When tetragonal AlHf2V (space group P4/mmm) is calculated with TASK (remark: doubtful: the cells may be in different spin or electronic states, so their differences needn't come from the stated change), the density of states within about 0.2 eV of the Fermi energy is 0.362 states/eV per atom and the average electron speed at the Fermi level is 4.283 10⁵ m/s.
We ran mBEEF on orthorhombic Al3TaTi2 (space group Cmmm) and found that its V/N is 15.9 Å³ per atom.
We ran DFT (r2SCAN) on orthorhombic InPt4 (space group Imma) and found that its calculated electronic band gap is 0.00 eV.
We ran DFT-LDA on tetragonal Cd2Fe3Zn (space group P4/mmm) and found that its minimum optical phonon frequency ω_min at the Γ point (imaginary modes negative) is 79.40 cm⁻¹.
We ran PET-OMAD-S (machine-learned potential) on rhombohedral Al2N8Sc3Y3 (space group R3m) (-1.5% strain applied along the [1-100] axis) and found that its V/N is 11.5 Å³ per atom.
When Sr2CaSnO (space group P4/mmm) is calculated with MS1, the V/N is 26.2 Å³ per atom.
When orthorhombic Br2LiO4Sb3 (space group Amm2) (biaxial ε∥ = +2%, (100) plane) is calculated with DFT (r2SCAN), the calculated electronic band gap is 2.05 eV.
When orthorhombic GePt3Si2Ti3 (space group Imm2) is calculated with DFT (r2SCAN), the a-axis lattice constant is 4.168 Å, the b-axis length is 12.51 Å, the cell parameter along the c axis is 5.898 Å, the density is 9.263 g/cm³ and the average distance from each atom to its closest neighbor is 2.527 Å.